r²SCAN+D3(BJ) run on Ag2 Ca1 Se4 Si1 (No. 23), (100) facet, 7.0 Å film finished: EA = 4.00 eV
PBEsol run on Ge2 N1 Sc4 (No. 139) finished: N(E) within ~0.4 eV of EF = 0.642 states/eV per atom
r2SCAN run on Cu7 Sn1 (No. 225), neutral Cu on the Sn site, 32-atom cell finished: average outward movement of the atoms coordinating the defect site = -0.079 Å, displacement d_max of the most displaced host atom = 0.079 Å
PBEsol run on In2GaB7N10 (P1) (remark: doubtful: it relaxed to a cell whose proportions differ from the given one's by over 8%) finished: enthalpy of formation = -0.65 eV per atom
r²SCAN+SOC run on Sc2FeRuCo4C2 (I4/mmm) finished: N(E) within ~0.4 eV of EF = 0.502 states/eV per atom, highest spin magnetic moment among all atomic sites = 1.854 μ_B, highest atom-resolved orbital moment mL in absolute value = 0.050 μ_B
HSE06 run on Au6 Cu5 Ni1 (No. 71), (001) facet, 6.0 Å film finished: calculated band gap = 0.00 eV
PBEsol run on Ir3 Ni1 (No. 187), (11-20) facet, 5.4 Å film (remark: doubtful) finished: net magnetic moment μ = 0.12 μB per atom
PBEsol run on Cs2 I5 Li3 (No. 12), Te-for-I substitution (3-fold site), 10% Te finished: cell spin magnetic moment = 1 μ_B, highest spin magnetic moment among all atomic sites = 0.427 μ_B
PBEsol run on Ca1 S5 Sr4 (No. 139) finished: V/N = 25.8 Å³/atom
r2SCAN run on Ga8P5As3 (P3m1), Al substituting for Ga (site 2 of 8), 1 in 24 finished: unit-cell edge length a = 3.899 Å, cell length c = 25.73 Å, average distance from the dopant site to its 4 nearest neighbors = 2.383 Å, relative change in volume per atom = 0.067 %
rVV10 run on Li2IrCl6 (R-3), sheet, 2 layers finished: N(E) within ~0.2 eV of EF = 0.703 states/eV per atom, spin polarization around the Fermi energy = -68.57 %, highest spin magnetic moment among all atomic sites = 0.538 μ_B
PBEsol run on In1 Ir2 W1 (No. 123) finished: Debye temperature derived from elastic moduli = 337.4 K
mTASK run on V4 W1 (No. 166) finished: N(E) within ~0.2 eV of EF = 1.340 states/eV per atom
r2SCAN run on Hf1 In2 (No. 65), (010) facet, 13.5 Å film finished: N(E) within ~0.2 eV of EF = 0.359 states/eV per atom
WC run on Al1 F1 O4 Sr3 (No. 140), K-for-Sr substitution (10-fold site), 1 in 12 (remark: doubtful: the moment doesn't fit the electron count, so bands are partly filled on this k-mesh) finished: cell spin magnetic moment = 0.584 μ_B, highest spin magnetic moment among all atomic sites = 0.062 μ_B
r2SCAN run on Al2 In5 Sb7 (No. 8), Cd-for-In substitution (site 1 of 5), 1 in 15 finished: unit-cell edge length a = 7.885 Å, lattice parameter b = 4.553 Å, cell length c = 26.16 Å, average distance from the dopant site to its 4 nearest neighbors = 2.787 Å, relative change in volume per atom = -0.209 %